Simulation summary

formula & space group & system & theory & mean density of states in a window of roughly ±0.2 eV centred on E_F [states/eV per atom] \\
\hline
tetragonal C2Pa & I4/mmm, #139 & (001) slab, film 12.2 angstroms in thickness & r²SCAN & 0.910 \\